Simulation summary

At the PET-OMat-S (machine-learned potential) level, Mo2RhTi2 (110) in No. 139 (4.4 Å film) shows a surface energy of 2.24 J/m².

According to r2SCAN meta-GGA, double perovskite Ba2CaO6Re (100) in No. 87 (5.9 Å film) has a surface energy of 1.04 J/m².

According to DFT-LDA, HgS3TeZn3 (11-20) in No. 156 (8.0 Å film) (remark: doubtful: it includes the strain energy of another functional's geometry) has a surface energy of 0.32 J/m².

According to DFT (PBEsol), Ag3Sn4 (001) in No. 12 (5.5 Å film) has a surface energy of 0.62 J/m².

At the r2SCAN meta-GGA level, pyrite-type N2Si (110) (6.3 Å film) shows a surface energy of 4.63 J/m².

According to HSE06 hybrid DFT, CoCrP2 (010) in No. 11 (6.1 Å film) (remark: doubtful: it includes the strain energy of another functional's geometry) has a surface energy of 1.34 J/m².

At the HSEsol+SOC level, the (100) surface of MgAuZn2 in I-4m2 (10.1 Å film) (remark: doubtful: it includes the strain energy of another functional's geometry) shows a surface energy of 1.12 J/m².

According to r2SCAN meta-GGA, Ag2Al (010) in No. 11 (6.0 Å film) has a surface energy of 1.02 J/m².

According to r2SCAN meta-GGA, the (010) surface of Mg2Ga2Al3 in C2/m (10.1 Å film) has a surface energy of 1.00 J/m².

At the BEEF-vdW level, CdNaO2Rb (001) in No. 15 (9.6 Å film) (remark: doubtful: it includes the strain energy of another functional's geometry) shows a surface energy of 0.44 J/m².

At the HSEsol level, Al4MgSr (10-10) in No. 191 (4.0 Å film) (remark: doubtful: it includes the strain energy of another functional's geometry) shows a surface energy of 1.06 J/m².

According to HSE06 hybrid DFT, Al2CaZn2 (100) in No. 139 (8.2 Å film) (remark: doubtful: it includes the strain energy of another functional's geometry) has a surface energy of 1.09 J/m².